Ti₇Mn₂(110) (space group C2/m), t_film = 11.5 Å
functional: DFT-LDA
electron work function: 3.5 eV

Sc₃RhAu₂(101) (space group P4/mmm), t_film = 9.4 Å
functional: HSE06 hybrid DFT
remark: doubtful: it includes the strain energy of another functional's geometry
surface energy: 1.6 J m⁻²